We ran PBE on ordered SnAs0.75P0.25 in Pm-3m and found that its DOS within ~0.4 eV of EF is 0.371 states/eV per atom, its Hill shear modulus is 34.60 GPa, its Young's modulus (Voigt–Reuss–Hill average) is 88.34 GPa, its highest Gamma-point phonon wavenumber of the calculated cell is 157.0 cm^-1, its excess enthalpy over a mechanical mixture of Fm-3m SnP and Fm-3m SnAs is 10.10 meV per atom and its ν_VRH is 0.277.